Simulation summary

LDA gives a neutral silver antisite on the tin site (Ag_{Sn}) in SnCuAg2Se4 (No. 121) (32-atom cell) a density of states within about 0.4 eV of the Fermi energy of 0.551 states/eV per atom.
r²SCAN predicts that I substituting for S in In5Te2Se2S (R3m) (1 in 4) has a density of states within about 0.4 eV of the Fermi energy of 0.357 states/eV per atom.
r²SCAN gives a neutral titanium antisite on the iron site (Ti_{Fe}) in IrFeTi2 (No. 225) (32-atom cell) a density of states within about 0.4 eV of the Fermi energy of 0.564 states/eV per atom, a spin polarization ratio near the Fermi energy of 25.12 %, a cell spin magnetic moment of 8.024 μB and a max. atomic spin moment ms of 1.926 μB.
AM05 gives GaNiCoFe (No. 119) a density of states within about 0.4 eV of the Fermi energy of 0.762 states/eV per atom, a spin polarization ratio near the Fermi energy of -46.04 % and a max. atomic spin moment ms of 2.655 μB.
GGA-PBEsol gives a gallium atom occupying a cobalt lattice site (Ga_{Co}) (site 1 of 2) in Co3Fe5 (No. 123) (1 in 12) a density of states within about 0.4 eV of the Fermi energy of 0.735 states/eV per atom, a spin polarization ratio near the Fermi energy of -38.77 %, a cell spin magnetic moment of 69.9 μB and a max. atomic spin moment ms of 2.691 μB.
HLE17 predicts that a neutral palladium self-interstitial (Pd_{i}) in BiPd6La (No. 123) (32-atom cell) has a density of states within about 0.4 eV of the Fermi energy of 0.411 states/eV per atom.
HSE predicts that a hafnium atom occupying a tungsten lattice site (Hf_{W}) in W4NbZr (No. 216) (1 in 16) has a density of states within about 0.4 eV of the Fermi energy of 0.342 states/eV per atom.
HSE12 predicts that a tungsten atom occupying a tantalum lattice site (W_{Ta}) (next to 6 Al and 6 Ta) in AlTa2 (No. 141) (1 in 16) has a density of states within about 0.4 eV of the Fermi energy of 0.325 states/eV per atom.